DFT results

[r2SCAN] cubic HfTi3Fe4Sb4 [P-43m, #215], partner: Cu(111), face: (1 1 1): work of adhesion Wad on Cu(111) (r2SCAN) = 2.92 J m⁻²
[r2SCAN] orthorhombic Ta6C2N [Pbcn, #60]: work of adhesion Wad on Cu(111) (r2SCAN) = 3.87 J m⁻², r2SCAN wetting ratio with Cu(111) = 1.23
[r2SCAN] tetragonal CoNi2Be3 [P4/mmm, #123], partner: Cu(111): work of adhesion Wad on Cu(111) (r2SCAN) = 3.47 J m⁻², r2SCAN wetting ratio with Cu(111) = 1.11
[r2SCAN] Ta4NiP [P4/nbm], partner: Cu(111): work of adhesion Wad on Cu(111) (r2SCAN) = 3.56 J m⁻², r2SCAN wetting ratio with Cu(111) = 1.14